Calculated properties

ZnAlAsSe (No. 160), arsenic-site vacancy | hybrid DFT (HSE06) (remark: further charges may be stable) | transition level above valence band (+3/+1) 0.62 eV | transition level below conduction band (+3/+1) 1.80 eV | transition level above valence band (+1/-1) 1.25 eV | transition level below conduction band (+1/-1) 1.17 eV
4H-silicon carbide, defect pair of phosphorus on the carbon site and boron on the silicon site | hybrid DFT (HSE06) (remark: B_Si–P_C(+1) can rearrange into a lower defect; B_Si–P_C(0) can rearrange into a lower defect; at or just beyond a band edge in HSE06) | transition level above valence band (+1/0) -0.04 eV | transition level below conduction band (+1/0) 3.18 eV